Computed values

We ran r2SCAN+rVV10 with HSE06 band edges on the 2D heterostructure WSeS/PdSe$_2$ (remark: this method failed a lab check: barrier for holes) and found that its valence band lineup (PdSe$_2$ measured from WSeS) is -0.0707 eV.
We ran r2SCAN+rVV10 with HSE06 band edges on the 2D heterostructure GaS/CdI$_2$ (remark: this method failed a lab check: barrier for holes) and found that its valence band lineup (CdI$_2$ measured from GaS) is 0.157 eV.
When the 2D heterostructure WSeTe/BiI$_3$ is calculated with r2SCAN+rVV10 with HSE06 band edges (remark: unreliable, as it has next to no gap; this method failed a lab check: barrier for holes), the valence band lineup (BiI$_3$ measured from WSeTe) is -2.13 eV.
When the 2D heterostructure GaSe/PtTe$_2$ is calculated with r2SCAN+rVV10 with HSE06 band edges (remark: this method failed a lab check: barrier for holes), the valence band lineup (PtTe$_2$ measured from GaSe) is 1.80 eV.
We ran r2SCAN+rVV10 with HSE06 band edges on CaFI on WTeSe (remark: this method failed a lab check: barrier for holes) and found that its valence band lineup (WTeSe measured from CaFI) is 1.66 eV.
When the 2D heterostructure ZrS$_2$/ZrSe$_2$ is calculated with r2SCAN+rVV10 with HSE06 band edges (remark: this method failed a lab check: barrier for holes), the valence band lineup (ZrSe$_2$ measured from ZrS$_2$) is 0.990 eV.
We ran r2SCAN+rVV10 with HSE06 band edges on SnO on GaGeTe (remark: this method failed a lab check: barrier for holes) and found that its valence band lineup (GaGeTe measured from SnO) is 0.795 eV.
When PtTeS on Mo0.75W0.25Se2 is calculated with r2SCAN+rVV10 with HSE06 band edges (remark: this method failed a lab check: barrier for holes), the valence band lineup (Mo$_{0.75}$W$_{0.25}$Se$_2$ measured from PtTeS) is 0.812 eV.